DFT results

1. thermal ALD of Rh on Rh(111) from [RhCl(PF3)2]2, then H2O2, doses: 10 Pa for 2 s then 100 Pa for 10 s, with 5 s purges: a mean-field microkinetic model on RPBE//rev-vdW-DF2 (worse than guessing on published processes) (remark: this model missed its lab check; no growth of Rh; that may be false, as this functional puts deposition too far uphill; not yet steady) net Rh growth per cycle (200 °C) 0.00 atoms/nm²
2. thermal ALD of RhSi on Si-terminated MnP-type RhSi(011) (b < a < c) using [RhCl(PF3)2]2 followed by SiH3Cl, doses: 10 Pa for 2 s then 100 Pa for 10 s, with 5 s purges: a mean-field microkinetic model on optB88-vdW//rev-vdW-DF2 (worse than guessing on published processes) (remark: this model missed its lab check; growth from the precursor alone may be false; some by-products' volatility is assumed; saturation is unsure, as dense layers rebuild the surface; no growth of RhSi, with solid SiP favoured; that may be false, as this functional puts deposition too far uphill) net Rh growth per cycle (200 °C) 0.058 atoms/nm², net Si growth per cycle (200 °C) 0.078 atoms/nm²